Calculated properties

a free-standing (001) film of 6 cation layers cut from monoclinic (P21/c) ZrO2, 2×1 cell, bare, doped with 1 Y for Zr and 1 interstitial H per 54 Å² cell, dopants in the second cation layer by r2SCAN+rVV10 (remark: this method missed its lab check) => segregation energy from the film's middle (negative if favorable) -0.661 eV per Y
freestanding (10$\bar{1}$0)-oriented film of wurtzite AlN (P63mc, 6 cation layers thick), 3×2 cell, bare, 1 Y_Al per 92 Å² cell, dopants in the outermost cation layer by one-shot HSE06 on r2SCAN+rVV10 orbitals and geometries (remark: the same calculation in r2SCAN+rVV10 missed its lab check) => segregation energy from the film's middle (negative if favorable) -2.271 eV per Y
unsupported 6-cation-layer Hf$_{0.5}$Zr$_{0.5}$O$_2$ (101) slab cleaved from the tetragonal P42/nmc phase, indexed on a 3.6 × 3.6 × 5.2 Å cell, Hf and Zr in alternate planes, bare, doped with 1 Y for Hf and 1 interstitial H per 45 Å² cell, dopants in the outermost cation layer by LDA on r2SCAN+rVV10 geometries (remark: the same calculation in r2SCAN+rVV10 missed its lab check; the doped film is only metastable with the dopants in the middle) => segregation energy from the film's middle (negative if favorable) -2.165 eV per Y